Computed values

In the lab, Bi2S3 (Pnma) shows a band gap of 1.27 eV. We ran HSE06 on orthorhombic bismuth sulfide and found that its calculated band gap is 2.11 eV.